Calculated properties

- NH₂/NH-terminated β-Si₃N₄(0001) (6.0 NH₂ nm⁻², 6.0 NH nm⁻²), band of the antisymmetric N-H stretch of weakly hydrogen-bonded NH2 bonded to Si (3 modes per cell) at the reacting site before the step N-H* + Ru(EtCp)(dmpd) → N-Ru(EtCp)* + Hdmpd (dmpd = 2,4-dimethylpentadienyl), cell area 1.5 nm²: rev-vdW-DF2 (remark: such values missed their lab check in r2SCAN+rVV10) harmonic band position averaged over modes with intensities as weights 3491 cm-1
- α-alumina in R3̄c, No. 167, W replacing Al, total magnetic moment 0 μB for q = -3 and 1 μB for q = -4: hybrid DFT (HSE06) (remark: one charge is never the lowest (negative U); an unsure charge correction; a lower state was found; from an extrapolated curve; such values missed their lab check) structural relaxation energy of the q = -4 state from the atomic positions of the q = -3 state 3.25 eV
- H interstitial in amorphous In-La-O (In:La = 5:1): hybrid DFT (HSE06) (remark: a learned potential made the glass; not checked against measurements; the RPA puts such levels lower in energy; some of its traps are shallow in r2SCAN, and may ionise in a larger cell) standard deviation over sites of the Fermi level at which charge states +1 and -1 have equal formation energy 0.31 eV, standard deviation among sites of the charge-state transition level (+1/-1), after any energetically downhill hop in either charge state 0.31 eV
- gaseous SnCl2Br2, name: dibromodichlorotin: G0W0@ωB97X-D3(BJ)//ωB97X-D3(BJ) (remark: not checked against measurements) IE of occupied level 2, numbered from the top with degenerate levels merged 11.7 eV, IE of occupied level 3, numbered from the top with degenerate levels merged 12.2 eV, IE of occupied level 4, numbered from the top with degenerate levels merged 12.5 eV, IE of occupied level 5, numbered from the top with degenerate levels merged 13.8 eV, IE of occupied level 6, numbered from the top with degenerate levels merged 13.9 eV, IE of occupied level 7, numbered from the top with degenerate levels merged 14.1 eV
- amorphous In-Ga-Zn oxide (In:Ga:Zn = 2:3:1), Ga atom (bonded to 5 O; 3.97 Å from the defect) at an O vacancy (charge 0; the missing O was bonded to 2 In and 2 Ga; nearest metals Ga at 1.6 Å, In at 2.0 Å, In at 2.2 Å, Ga at 2.2 Å and Zn at 3.5 Å): DFT (r2SCAN) (remark: such values missed their lab check; a learned potential made the glass) ⁷¹Ga QCC (C_Q) 17.7 MHz, quadrupole asymmetry parameter η 0.38
- amorphous In-Ga oxide (In:Ga = 1:2), Ga atom (bonded to 4 O; to 5 O without the defect; 3.63 Å from the defect) at interstitial H (charge +1; as a hydroxyl; nearest metals Ga at 2.2 Å, Ga at 2.4 Å, Ga at 2.5 Å, In at 2.9 Å and Ga at 3.3 Å): LAK on r2SCAN geometries (remark: such values missed their lab check; a learned potential made the glass) ⁷¹Ga QCC (C_Q) 25.1 MHz
- Pca2₁ HfO₂ with 3.12% Sr on cation sites, compensated by vacancies on 1.56% of O sites, +2% biaxially strained (001) film, disorder represented by a single Hf₃₁SrO₆₃ SQS, concerted polarization flip along the tetragonal pathway: HSE06 on r2SCAN+rVV10 geometries (remark: not checked against measurements; the tetragonal structure is no minimum here, so the path may pass by others) ferroelectric switching barrier 53.6 meV per formula unit
- Ge(111) surface whose outermost atoms are each bonded to one terminal H, ordered monolayer of the alkyne C20H38 (Ge-H* + R-C≡CH → Ge-CH=CHR*, R = octadecyl), areal density 3.61 nm⁻², 1-molecule supercell: r2SCAN+rVV10 on rev-vdW-DF2 geometries (remark: not checked against measurements) grafting energy per molecule from the vapour onto the ungrafted surface (favourable when negative) -3.51 eV
- amorphous In-Zn oxide (In:Zn = 1:2), O atom (bonded to 3 In and 1 Zn; 2.92 Å from the defect) at an O vacancy holding one H (charge -1; as H on metal; the missing O was bonded to 2 In and 2 Zn; nearest metals Zn at 1.9 Å, In at 1.9 Å, Zn at 2.4 Å, In at 2.6 Å and Zn at 3.0 Å): HSE06 on r2SCAN geometries (remark: such values missed their lab check; a learned potential made the glass; it may ionize in a larger cell; metals trap two of the electrons, and in HSE06 such forms are almost never as stable as charge +1; the sign means little, as η is near 1) ¹⁷O QCC (C_Q) 1.68 MHz
- antipolar orthorhombic (Pbca) Hf0.5Zr0.5O2 with Ba on 3.12% of the cation sites and Ta on 6.25% of the cation sites, stress-free, one quasi-random Zr15Hf14Ta2BaO64 cell: DFT (LDA) (remark: not checked against measurements) pseudocubic lattice parameter, shortest axis 4.982 Å, intermediate axis length of the pseudocubic unit cell 5.033 Å, long-axis lattice parameter of the pseudocubic cell 5.209 Å
- orthorhombic Sb2Se3 in Pnma, Ta on Sb's site, on the 4c site with 5 Se neighbours at a mean 2.84 Å: hybrid DFT (HSE06) (remark: unreliable, as a larger cell changes the relaxation energy greatly) structural relaxation energy after a defect of charge +1 captures a hole 0.10 eV, ⟨ħω⟩ (h⁺ capture, initial q = +1) 19 meV
- InF3(01-12), reaction In* + 3 F* + CF3COOH(g) → In vacancy + InF2(CF3COO)(g) + HF(g) at a top In atom (originally bonded to 6 F), 1.17 nm² cell: r2SCAN+rVV10 (remark: this method missed its lab check on which materials etch) ΔE_overall per atom removed 4.53 eV
- additional Ir atom in porous low-k organosilicate (SiCOH) containing two CH3 groups for every three Si, charge state 0, averaged over the lowest-energy site in each cell: DD-PBE0 on r2SCAN geometries (remark: not checked against measurements; the glass is a bond-switching model) dissolution energy with respect to a free Ir atom -1.73 eV
- magnesium oxide in Fm3̄m, No. 225, Tc replacing Mg, charge +2, spin 3/2, about Oh symmetry, nucleus: Mg with 6 O at 2.05 to 2.15 Å, 3.04 Å from the atom with the most spin, mean of 12 alike: PBEsol on HSE06 geometries ²⁵Mg nuclear quadrupole coupling constant -2.07 MHz, atomic spin population (Voronoi partitioning) 0.004 electrons
- N/W(110) with 7.1 N atoms nm⁻² adsorbed on the originally clean surface, reaction N(g) → N(surface), 0.85 nm² surface cell: RPBE//r2SCAN+rVV10 (remark: r2SCAN+rVV10 missed its lab check) mean ΔE_rxn from zero up to this coverage -6.45 eV
- a single Zr adatom at an A step (with a square microfacet) of Cu(111): transition-state theory on PBEsol with r2SCAN+rVV10's prefactor (remark: the same calculation in r2SCAN+rVV10 missed its lab check on barriers; the adatom is metastable, as it's lower once it enters or rearranges the surface) single-path hop rate of a step-attached adatom along the step foot at 25 °C 7.1e+08 s⁻¹, single-path hop rate of a step-attached adatom along the step foot at 100 °C 3.6e+09 s⁻¹, single-path hop rate of a step-attached adatom along the step foot at 250 °C 2.3e+10 s⁻¹, single-path hop rate of a step-attached adatom along the step foot at 400 °C 6.4e+10 s⁻¹
- gaseous MoH2(EtCp)(HCOO): PW6B95-D3(BJ)//ωB97X-D3(BJ) singlet–triplet gap (ET − ES) 12.1 kJ mol⁻¹
- Si(111) with each top Si singly capped by OH, 5.2 OH per nm² of which are replaced by Cl, reaction OH(surface) + 1/2 Cl2(g) → Cl(surface) + 1/2 O2(g) + 1/2 H2(g), 1.15 nm² surface cell: RPBE//r2SCAN+rVV10 (remark: r2SCAN+rVV10 missed its lab check on metals) mean ΔE_rxn from zero up to this coverage 1.35 eV
- a-InGaZnO (In:Ga:Zn = 2:1:3), Zn atom (bonded to 4 O; 3.80 Å from the defect) at an O vacancy (charge 0; the missing O was bonded to 3 In; nearest metals In at 1.9 Å, In at 2.0 Å, In at 2.6 Å, Ga at 2.7 Å and Ga at 3.2 Å): DFT (r2SCAN) (remark: not checked against measurements; a learned potential made the glass; with the core hole its sign may differ) Zn 1s BE shift (initial state only) vs. mean Zn BE of the defect-free film 0.01 eV, initial-state chemical shift of the Zn 1s XPS binding energy from the same atom's defect-free value 0.00 eV
- cubic diamond (carbon), substitutional W, total spin moment of 1 μB in the -1 charge state and 0 μB in the -2 charge state, with a metastable structure in the -1 charge state: HISS (remark: this method missed its lab check) charge-state transition level (2-/-) referenced to the VBM 3.59 eV, charge-state transition level (2-/-) under the CBM 2.43 eV
- reaction Ir(hfac)(CO)2(g) + 3 O3(g) + 9/2 H2(g) → Ir(s) + CF3CHO(g) + CO2(g) + 3 CO(g) + 3 O2(g) + CH4(g) + H2O(g) + 3 HF(g), hfac: hexafluoroacetylacetonate: rev-vdW-DF2 (remark: this method missed its lab check, putting depositions too far uphill) ΔE_elec of reaction -10.34 eV, Gibbs free energy change at 200 °C for gaseous reactants and products each at 1 bar -13.71 eV, Gibbs free energy change at 300 °C for gaseous reactants and products each at 1 bar -14.50 eV, Gibbs free energy change at 400 °C for gaseous reactants and products each at 1 bar -15.27 eV
- non-crystalline In-Zn oxide of metal composition In:Zn = 1:3, Zn atom (bonded to 4 O; 3.65 Å from the defect) at interstitial H (charge -1; as H on metal; nearest metals Zn at 1.6 Å, In at 1.9 Å, Zn at 2.7 Å, Zn at 3.0 Å and Zn at 3.1 Å): HSE06 on r2SCAN geometries (remark: such values missed their lab check; a learned potential made the glass; usually not the lowest form at this charge) C_Q(⁶⁷Zn) -17.0 MHz
- non-crystalline In-Zn oxide of metal composition In:Zn = 2:1, O atom (neighbours Zn at 1.96 Å (which has 4 O), In at 2.10 Å (6 O), In at 2.22 Å (5 O); 2.36 Å from the defect) at an O vacancy with one H 4.4 Å away (charge -1; as H on metal; the missing O was bonded to 2 In and 2 Zn; the metals nearest to the vacant site are In at 1.8 Å, In at 2.0 Å, Zn at 2.2 Å, Zn at 3.2 Å and In at 3.5 Å): LAK ΔSCF on r2SCAN geometries (remark: not checked against measurements; a learned potential made the glass; the structure isn't a minimum in HSE06; it may ionize in a larger cell; metals trap two of the electrons, and in HSE06 such forms are almost never as stable as charge +1; without the cell's charged background, about 0.2 eV higher per unit of positive charge) EB(O 1s) − ⟨EB(O 1s, defect-free film)⟩ -1.14 eV
- the gas-phase reaction RhF4 → RhF3 + F: a collision-limit estimate on CCSD(T)//PBE0-D3(BJ) with Lindemann falloff (remark: not checked against measurements; a large T1 diagnostic; the program warned about an electronic state) decadic logarithm of the maximum rate coefficient in s⁻¹ at 300 °C in 100 Pa of N₂ -8.6
- platinum dialuminide in Fm3̄m, No. 225, diffusion of interstitial Br, Br on a Pt site with the Pt atom pushed out at rest, highest saddle for 3D diffusion, Br coordinated by 6 Al and 2 Pt, host Al displaced from lattice sites: DFT (r2SCAN) (remark: rough, from a coarse k-mesh) V_rel 28.2 Å³
- first intermediate in the aqueous cleavage of the Si-O bond of Si(NH2)2(OH)-OSiH3 (a cluster model of silicon oxynitride) by water (helped by NH3), 3 further explicit waters, etchant at 1 mol/L, associative path; at this point: adduct: B3LYP-D4/C-PCM Si–O(leaving group) distance 1.757 Å
- a-InGaZnO (In:Ga:Zn = 10:1:1), In atom (bonded to 6 O at 2.07 to 2.29 Å), pristine, quenched model 6: HSE06 on r2SCAN geometries (remark: such values missed their lab check, which had only other elements; a learned potential made the glass) C_Q(¹¹⁵In) -168 MHz
- gas-phase ion-pair formation e⁻ + ZnCpMe → ZnMe⁺ + Cp⁻ + e⁻: CCSD(T)//ωB97X-D3(BJ) (remark: not checked against measurements) 0 K thermochemical limit for the reaction 8.82 eV
- ordered Sc₀.₁₂₅Al₀.₈₇₅N in Cm, No. 8, W interstitial, ordered alloy, chemical potentials referenced to the elemental phases: hybrid DFT (HSE06) (remark: a lower state may be missing; a hybrid suits this metal reservoir poorly; not checked against measurements) defect formation energy ΔHD,q (q = -2, EF = EV) 19.35 eV
- bixbyite indium oxide in Ia3̄, No. 206, Be replacing In, charge 0, spin 1/2, on the In site with 6 O at a mean 2.19 Å, about C1 symmetry, nucleus: In with 6 O at 2.11 to 2.25 Å, 2.25 Å from the atom with the most spin: r2SCAN on HSE06 geometries (remark: a lower, rearranged state exists) e²Qq/h of ¹¹⁵In 145 MHz, atomic spin population (Voronoi partitioning) -0.005 electrons
- zinc telluride in F4̄3m, No. 216, Al replacing Zn paired with the H interstitial, charge 0, C3v symmetry, local vibrational mode: the 2nd highest of 3, a bend or wag of H across its bond to Al, 2-fold degenerate: PBEsol at r2SCAN's lattice harmonic vibrational frequency (64-site supercell, single k-point) 671 cm-1
- H₃PO₄-induced Si–C bond scission in Si(OH)F₂–CH₃ (low-k OSG cluster model) in water, 3 additional explicit H₂O, etchant at 1 mol L⁻¹, associative reaction path: B3LYP-D4/C-PCM (remark: this method missed its lab check) Gibbs energy change at 25 °C on going from the structure at the foot of the ωB97M-V barrier to the one at its top 170.7 kJ mol⁻¹